According to DFT (r2SCAN), monoclinic Ag$_2$PdAl in P2$_1$, #4 has a computed E$_{gap}$ of 0.00 eV.

At the HSEsol level, orthorhombic Cu$_4$HgS$_3$ in Amm2, #38 shows a computed E$_{gap}$ of 0.92 eV.